Task: estimate the DFT (r2SCAN) result for spinel Co2TiO4 (Fd-3m).
Answer: net moment 0.86 μB per atom

Q: What does DFT (r2SCAN) give for intermetallic Mn₁₅Ni₁₆Bi (Fm3̄m)?
A: The net moment is 2.26 μB per atom.